Task: estimate the HSE06 result for tetragonal Cs3MnO4 in I-42m (lattice parameters set to Cs3ReO4 values).
Answer: mean distance to the closest neighbouring atom 2.209 Å and avg. NN distance at the Mn site (4 neighbors) 1.690 Å

Task: estimate the r2SCAN result for hexagonal ordered GaSb0.25As0.75 in P6_3mc (lattice parameters set to Ga4SbP3 values).
Answer: mean distance to the closest neighbouring atom 2.412 Å and avg. NN distance at the As site (4 neighbors) 2.398 Å